First-principles data

formula	case	functional	remark	result
hydroxylated (101) surface of α-cristobalite SiO2, 4.9 OH nm⁻², all single silanols	reaction O-WCl4* + AlMe3 → O-WMeCl3* + AlMe2Cl (ligand swap with a co-reactant; following O-H* + WCl5 → O-WCl4* + HCl; the grafted W is bonded to one O and one OH of the surface), in-plane supercell area 1.63 nm²	HSE06-D3(BJ)//r2SCAN+rVV10 with a ωB97M-V cluster correction	not checked against measurements	activation barrier (from the adsorbed state) -0.03 eV; transition-state energy (relative to the separated reactants) -1.15 eV; reverse barrier (from the adsorbed products) 0.96 eV; overall barrier (largest rise from any state to a later one, desorption included) 1.37 eV
amorphous Si3N4 surface with 4.3 NH2 nm⁻² and 4.3 NH nm⁻²	reaction [C5H7O2]* + Hf(OtBu)4 → OtBu* + [C5H7O2]Hf(OtBu)3 (Hf(OtBu)4 = tetrakis(tert-butoxo)hafnium) at a full inhibitor layer of acetylacetone (enol) (bound by Hacac + NH2* → C5H7O2* + NH3; 3.4 per nm²), in-plane cell area 1.16 nm²	optB88-vdW//r2SCAN+rVV10	not checked against measurements; crowded by its periodic images; from a constrained structure, not a true saddle; its edge-sharing tetrahedra may be unusually reactive; one patch of a glass that a learned potential made; the slab has a lower form	activation barrier (from the adsorbed state) 7.23 eV
bare Cu(100)	reaction aniline → NHPh* + H* (by N-H scission), 1.01 nm² cell	r2SCAN+rVV10	this method missed its lab check on barriers	activation barrier (from the adsorbed state) 1.20 eV; transition-state energy (relative to the separated reactants) -0.23 eV
monoclinic HfO2(-111) ALD starting surface with 2.3 terminal hydroxyls and 2.3 bridging hydroxyls (OH) per nm²	reaction OH* + CF3COOH → O2CCF3* + H2O (surface group's replacement), in-plane supercell area 1.31 nm²	RPBE//r2SCAN+rVV10	not checked against measurements; a barrierless path may exist; a higher saddle may lie on the way; the saddle covers only a later part of the step; the saddle may be that of another motion	activation barrier (from the start of the path) 0.06 eV; transition-state energy (relative to the separated reactants) -0.57 eV; reverse barrier (from the adsorbed products) 0.32 eV; overall barrier (largest rise from any state to a later one, desorption included) 0.41 eV
Si(110), with one H on each top Si atom	reaction Si-H* + PH3 → Si-PH2* + H2, 1.25 nm² cell	r2SCAN+rVV10	this method missed its lab check on barriers	activation barrier (from the adsorbed state) 2.19 eV; transition-state energy (relative to the separated reactants) 2.05 eV
otherwise hydrogen-terminated Si(001) 2x1 surface	reaction SiH3* → SiH* + H2(g) (elimination from an adsorbed fragment; the group's H leaves with one of its own H atoms) at the two atoms of one dimer (Ge-SiH3 and Ge-H), in-plane supercell area 2.36 nm²	rev-vdW-DF2//r2SCAN+rVV10	not checked against measurements	activation barrier 2.04 eV
Mo(110) (clean surface)	reaction Mo(NtBu)2(NMe2)2 → Mo(NtBu)2(NMe2)* + NMe2* (Mo(NtBu)2(NMe2)2 = bis(tert-butylimido)bis(dimethylamido)molybdenum), in-plane cell area 1.54 nm²	optB88-vdW//r2SCAN+rVV10	r2SCAN+rVV10 missed its lab check on barriers	activation barrier (from the adsorbed state) 0.63 eV; transition-state energy (relative to the separated reactants) -4.02 eV
a-Al2O3 slab with 7.2 surface OH per nm²	reaction C6H6O3P* + H* → PhPO3H2 at a full inhibitor layer of phenylphosphonic acid (bound by PhPO3H2 + OH* → PC6H6O3* + H2O; 3.6 per nm²), in-plane cell area 1.11 nm²	r2SCAN+rVV10	this method missed its lab check on layers' densities and losses; one patch of a glass that a learned potential made; the saddle may be that of another motion; the slab has a lower form	activation barrier 1.70 eV
clean Si0.25Ge0.75(001)-2×1	reaction SiH4(g) → SiH3* + H* (dissociative adsorption) at the two atoms of one dimer (bare Si and bare Si), 2.51 nm² cell	HSE06-D3(BJ)//r2SCAN+rVV10	r2SCAN+rVV10 missed its lab check on barriers; one random arrangement of the alloy	activation barrier (from the adsorbed state) 0.25 eV; transition-state energy (relative to the separated reactants) -0.17 eV; reverse barrier 2.08 eV; overall barrier (largest rise from any state to a later one) 0.25 eV
clean strained-Ge (001) surface (2×1, −1.5% in-plane strain)	reaction Si2H6(g) → SiH3* + SiH3* (dissociative adsorption; the two halves go to the two atoms of one dimer) at whichever two nearby dimer atoms give the lowest path (bare Ge and bare Ge), in-plane supercell area 2.48 nm²	RPBE//r2SCAN+rVV10	r2SCAN+rVV10 missed its lab check on barriers	activation barrier (from the adsorbed state) 0.74 eV; transition-state energy (relative to the separated reactants) 1.17 eV; reverse barrier 2.18 eV; overall barrier (largest rise from any state to a later one) 1.17 eV
otherwise clean GaN(10-10), with one Al atom in the nearest like top site that isn't bonded to the site	reaction CH3* + H* → CH4(g) (recombinative desorption) at two bonded surface atoms (Ga-CH3 and N-H), 1.32 nm² cell	rev-vdW-DF2//r2SCAN+rVV10	r2SCAN+rVV10 missed its lab check on barriers	activation barrier 2.34 eV; reverse barrier (from the adsorbed products) 1.03 eV
amorphous InGaZnO4 with an areal OH density of 6.9 groups/nm²	reaction O-H* + O-Ta(NMe2)4* → (O)2Ta(NMe2)3* + HNMe2 (later ligand exchange; following O-H* + Ta(NMe2)5 → O-Ta(NMe2)4* + HNMe2; the grafted Ta is bonded to two O of the surface), in-plane supercell area 1.16 nm²	HSE06-D3(BJ)//r2SCAN+rVV10	r2SCAN+rVV10 missed its lab check on barriers; a higher saddle may lie on the way; one patch of a glass that a learned potential made	activation barrier 1.04 eV; reverse barrier (from the adsorbed products) 0.36 eV; overall barrier (largest rise from any state to a later one, desorption included) 1.48 eV